Simulation summary

Hg8MgCdSe8Te2 (C2, no. 5) by HSEsol (remark: doubtful: it includes the strain energy of another functional's geometry) => mixing energy relative to Hg4CdSe4Te and Hg4MgSe4Te in the Imm2 structure 0.654 meV per atom